BaCo2N2(101) [I4/mcm], 5.0 Å thick film / vdW-DF2 (remark: doubtful: it includes the strain energy of another functional's geometry) / surface energy γ 0.81 J/m²
ZnGeN2 (zinc germanium dinitride) [R3m], (11-20) face, 6.4 Å thick film / r2SCAN meta-GGA / surface energy γ 1.34 J/m²
Ba4SnF10(101) [I4/m], 10.3 Å thick film / vdW-DF-cx (remark: doubtful: it includes the strain energy of another functional's geometry) / surface energy γ 0.86 J/m²
La5Ga2(001) [C2/c], 13.0 Å thick film / HSE06 hybrid DFT (remark: doubtful: it includes the strain energy of another functional's geometry) / surface energy γ 0.95 J/m²
MgCoO3(10-11) [R-3], 8.1 Å thick film / r2SCAN+rVV10 (remark: doubtful: it includes the strain energy of another functional's geometry) / surface energy γ 1.86 J/m²
VPt4Pd2(100) [C2/m], 8.6 Å thick film / rMS-RPBEl (remark: doubtful: it includes the strain energy of another functional's geometry) / surface energy γ 2.08 J/m²
Mn8Co(101) [I4/mmm], 9.4 Å thick film / PET-OMat-S (machine-learned potential) / surface energy γ 2.69 J/m²
LiCaAs(100) [P4/nmm], 10.5 Å thick film / r2SCAN meta-GGA / surface energy γ 0.94 J/m²
HfNi2As2(11-20) [P-3m1], 3.9 Å thick film / MACE-MPA-0 (machine-learned potential) / surface energy γ 1.13 J/m²
InGa4PSb4(11-20) [R3m], 8.6 Å thick film / DFT (PBEsol) / surface energy γ 0.45 J/m²
AuAg4In(100) [C2/m], 8.7 Å thick film / PET-OMat-S (machine-learned potential) / surface energy γ 0.81 J/m²
InGa2As2Sb(010) [Cm], 10.5 Å thick film / DFT (PBEsol) / surface energy γ 0.57 J/m²
CaCuSb(11-20) [P63/mmc], 8.8 Å thick film / DFT (PBEsol) / surface energy γ 0.98 J/m²
Mg5HfAu6 [C2/m], (100) surface, 7.0 Å film / DFT-LDA (remark: doubtful: it includes the strain energy of another functional's geometry) / surface energy γ 1.04 J/m²
Si3C(001) [Cmcm], 8.3 Å thick film / r2SCAN meta-GGA / surface energy γ 1.67 J/m²
W3B2 [P4/mbm], (101) surface, 8.4 Å film / r2SCAN meta-GGA / surface energy γ 3.47 J/m²
Mg2Ir2Si [P4/mbm], (100) surface, 9.1 Å film / TM (remark: doubtful: it includes the strain energy of another functional's geometry) / surface energy γ 2.19 J/m²
Hg2SiTe4(101) [I-42m], 11.1 Å thick film / DFT (PBEsol) / surface energy γ 0.19 J/m²
LaSc2Al2(100) [P4/mbm], 17.0 Å thick film / DFT (PBEsol) / surface energy γ 1.44 J/m²
Ti5In2Bi(100) [I4/mmm], 8.4 Å thick film / r2SCAN meta-GGA / surface energy γ 1.36 J/m²
Cd4S3Te(11-20) [R3m], 4.2 Å thick film / BLYP+D3 (remark: doubtful: it includes the strain energy of another functional's geometry) / surface energy γ 0.52 J/m²
Ca2LuSbO6 [R-3], (11-20) surface, 5.7 Å film / HSE06 hybrid DFT / surface energy γ 1.16 J/m²
Ba2Au6Ge3(10-10) [P-62m], 20.5 Å thick film / HSE06 hybrid DFT (remark: doubtful: it includes the strain energy of another functional's geometry) / surface energy γ 0.49 J/m²
CaMgGa2Al(100) [I-4m2], 4.2 Å thick film / MS0 (remark: doubtful: it includes the strain energy of another functional's geometry) / surface energy γ 0.94 J/m²
La7Bi3N2 [Cmmm], (010) surface, 12.7 Å film / HSE06 hybrid DFT (remark: doubtful: it includes the strain energy of another functional's geometry) / surface energy γ 0.22 J/m²
SrCa2Ir(001) [Cmcm], 13.8 Å thick film / HSE06 hybrid DFT (remark: doubtful: it includes the strain energy of another functional's geometry) / surface energy γ 0.45 J/m²
WRu12(001) [Im-3], 7.1 Å thick film / HISS (remark: doubtful: it includes the strain energy of another functional's geometry) / surface energy γ 3.18 J/m²
YbCd2 [P63/mmc], (10-10) surface, 5.1 Å film / DFT (PBEsol) / surface energy γ 0.86 J/m²
Hf2PdSi2(100) [Immm], 7.6 Å thick film / HSE06 hybrid DFT (remark: doubtful: it includes the strain energy of another functional's geometry) / surface energy γ 2.32 J/m²
Nb2CrMn(110) [Fm-3m], 8.6 Å thick film / DFT (PBEsol) / surface energy γ 2.88 J/m²
TlI3 (thallous triiodide) [Pnma], (001) face, 19.1 Å thick film / HSE06 hybrid DFT / surface energy γ 0.03 J/m²
TaRuFeAl(110) [F-43m], 17.0 Å thick film / r2SCAN+rVV10 (remark: doubtful: the cells may be in different spin or electronic states, so their differences needn't come from the stated change) / surface energy γ 3.35 J/m²